{"formula": "Pt3Au", "sg": "P4/mmm, no. 123", "case": "substitutional In on the Au site (In(Au)), 12.5% In doping", "xc": "r2SCAN", "N(E) within ~0.4 eV of EF [states/eV per atom]": 1.145}
{"formula": "Ca3Cu2O5", "sg": "Immm", "case": "neutral O interstitial, 50-atom cell", "xc": "AM05", "N(E) within ~0.4 eV of EF [states/eV per atom]": 0.209}
{"formula": "Ba3AuAg3", "sg": "C2/m, no. 12", "xc": "rMS-RPBEl", "N(E) within ~0.4 eV of EF [states/eV per atom]": 0.597}
{"formula": "LaRu2GeP", "sg": "I4mm", "case": "neutral Ru vacancy, 25-atom cell", "xc": "r2SCAN", "N(E) within ~0.4 eV of EF [states/eV per atom]": 0.457}
{"formula": "Mg12InSn3", "sg": "P4/mmm, no. 123", "xc": "HSE06", "N(E) within ~0.4 eV of EF [states/eV per atom]": 0.300}
{"formula": "Ca2MgPd3Sb4", "sg": "P-4m2, no. 115", "case": "substitutional Cd on the Ca site (Cd(Ca)), 1 of 8 replaced", "xc": "r2SCAN+SOC", "N(E) within ~0.4 eV of EF [states/eV per atom]": 0.347}
{"formula": "Ti2NbRuAl4", "sg": "Pmmm, no. 47", "xc": "r2SCAN+SOC", "N(E) within ~0.4 eV of EF [states/eV per atom]": 0.605}
{"formula": "Chevrel-phase EuMo6Se8", "case": "neutral Se monovacancy (V(Se)) (3-fold site), cell size N_atoms = 30", "xc": "PBEsol", "N(E) within ~0.4 eV of EF [states/eV per atom]": 0.869, "spin polarization near the Fermi level [%]": 45.82, "net magnetic moment of the simulation cell (spin only) [Bohr magnetons]": 13.23, "maximum local spin moment [Bohr magnetons]": 6.747}
{"formula": "Y2IrRh", "sg": "Fm-3m, no. 225", "case": "substitutional Ag on the Ir site (Ag(Ir)), 1 of 8 replaced", "xc": "r2SCAN+SOC", "N(E) within ~0.4 eV of EF [states/eV per atom]": 0.418}
{"formula": "Mg9AgIn2", "sg": "P4/mmm, no. 123", "xc": "SCAN+rVV10", "N(E) within ~0.4 eV of EF [states/eV per atom]": 0.391}
{"formula": "YFe6Ga6", "sg": "Immm, no. 71", "case": "neutral Ga monovacancy (V(Ga)) (site 3 of 3), cell size N_atoms = 26", "xc": "HSEsol", "N(E) within ~0.4 eV of EF [states/eV per atom]": 0.387, "spin polarization near the Fermi level [%]": -14.66, "net magnetic moment of the simulation cell (spin only) [Bohr magnetons]": 30.9, "maximum local spin moment [Bohr magnetons]": 2.913}
{"formula": "Ru2CoCu2Al5", "sg": "P4mm, no. 99", "xc": "r2SCAN+rVV10", "N(E) within ~0.4 eV of EF [states/eV per atom]": 0.382, "spin polarization near the Fermi level [%]": 1.01, "maximum local spin moment [Bohr magnetons]": 0.661}